Li5Au4 in P-3m1
functional: LDA
formation enthalpy: -0.53 eV per atom

RbBa4CuTa2Nb4O20 in Pm
functional: r2SCAN
formation enthalpy: -2.98 eV per atom

monoclinic MoTa₂K₂TeO₁₂ in C2
functional: HSE06
formation enthalpy: -2.18 eV per atom

orthorhombic Mo-Re-Ir compound MoReIr₂ in Pmm2
functional: r2SCAN
formation enthalpy: -0.35 eV per atom

monoclinic cesium manganese sulfide (Cs₄Mn₁₅S₂₁) in C2/m
functional: r2SCAN
formation enthalpy: -1.06 eV per atom

tetragonal Mn-Ni-Al compound MnNiAl₂ in I4/mmm
functional: r2SCAN
formation enthalpy: -0.42 eV per atom

Ruddlesden-Popper Hf₂Sr₃O₇ in Cmc2₁
functional: r2SCAN
formation enthalpy: -3.53 eV per atom

monoclinic Al₄Cu₄TeS₇ in Pm
functional: SCAN
formation enthalpy: -0.86 eV per atom

tetragonal rhodium copper zinc antimonide (RhCuZn₂Sb₂) in I4̄2d
functional: r2SCAN+rVV10
formation enthalpy: -0.21 eV per atom

tetragonal Al₂CsSbTe₂ in P4̄m2
functional: r2SCAN+rVV10
formation enthalpy: -0.70 eV per atom

monoclinic GeAs₂O₇ in P2₁/c
functional: r2SCAN
formation enthalpy: -1.34 eV per atom

orthorhombic zinc tungsten oxide (ZnW₂O₆) in Pmn2₁
functional: r2SCAN+U
formation enthalpy: -1.94 eV per atom

tetragonal Fe-Co-Pd compound FeCo₂Pd₃ in P4/mmm
functional: r2SCAN
formation enthalpy: -0.07 eV per atom

orthorhombic AgKCsTeBr in Cmc2₁
functional: r2SCAN+rVV10
formation enthalpy: -1.23 eV per atom

rhombohedral barium hexafluorotitanate in R3̄
functional: r2SCAN
formation enthalpy: -3.97 eV per atom

monoclinic Ta-Zn compound Ta₃₃Zn₇ in P2₁/m
functional: r2SCAN
formation enthalpy: 0.03 eV per atom

rhombohedral Zn₁₂Mg₁₂Tl₂Te₁₃Se₁₃ in R3
functional: HSEsol
formation enthalpy: -0.90 eV per atom

CoThO3 in Pnma
functional: r2SCAN+U
formation enthalpy: -2.97 eV per atom

tetragonal Ta-Ru compound Ta₁₈Ru₇ in I4/mmm
functional: r2SCAN
formation enthalpy: -0.28 eV per atom

cubic barium indium oxide (Ba₁₂In₃O₄) in Im3̄
functional: r2SCAN+rVV10
formation enthalpy: -1.41 eV per atom

trigonal strontium magnesium telluride (SrMgTe₂) in P3m1
functional: r2SCAN+rVV10
formation enthalpy: -1.40 eV per atom

orthorhombic lutetium manganese oxide (Lu₂Mn₃O₇) in Pnnm
functional: r2SCAN
formation enthalpy: -2.83 eV per atom

Mg7RuMo16O56 in P1
functional: HSE06
formation enthalpy: -2.05 eV per atom

monoclinic Be₃Ba₄SiO₆N₂ in C2
functional: r2SCAN+rVV10
formation enthalpy: -2.57 eV per atom